First-principles data

Formula & Space group & Case & Method & Result \\
\hline
tetragonal CeCuOS(100) surface & P4/nmm & 5.8 Å thick layer & r2SCAN & net magnetization 0.25 μ_B/atom \\
Mg2HgZn2Se5 & R3m & - & r2SCAN & CBM effective mass 0.13 m₀ \\
tetragonal Ge3Si7 & I-4m2 & neutral vacant Si site (site 4 of 4), silicon-rich, 50 atoms/cell & PBEsol & defect formation energy 2.56 eV \\
Y3Sb2S & P-3m1 & (10-10) surface, 14.4 Å film & HSE12s & theoretical band gap 0.00 eV \\
hexagonal MnB2 & P6/mmm & F at the B position, 1 out of 16 & PBEsol+DMFT & long-time d-shell moment in the paramagnet (maximum over sites) 1.786 μB; largest equal-time local magnetic moment of any d shell 2.526 μB \\
monoclinic Ba4AgP & P2/m & - & r2SCAN & theoretical band gap 0.00 eV \\
monoclinic NbMoS4 & Cm & - & r²SCAN+D3(BJ) & mean interlayer distance 5.996 Å \\
HfPdIn & P-62m & (10-10) surface, 13.1 Å film & HSE06 & theoretical band gap 0.00 eV \\
tetragonal Ni4Au3 & I4/mmm & - & r²SCAN+rVV10 & density of electronic states g(E) within roughly 0.2 eV on either side of the Fermi level 0.781 states/eV per atom; degree of spin polarisation around E_F -59.87 %; largest atomic spin magnetic moment 0.752 μB \\
orthorhombic Sr8MgIn2 & Immm & - & r²SCAN+SOC & density of electronic states g(E) within roughly 0.4 eV on either side of the Fermi level 0.795 states/eV per atom \\
monoclinic Zr4Pt2NiPd & Pm & - & optB86b-vdW & density of electronic states g(E) within roughly 0.4 eV on either side of the Fermi level 0.819 states/eV per atom \\
trigonal Nb4V2CN5 & P3m1 & P at the N position (site 4 of 5), 1 out of 20 & r2SCAN & density of electronic states g(E) within roughly 0.4 eV on either side of the Fermi level 0.359 states/eV per atom \\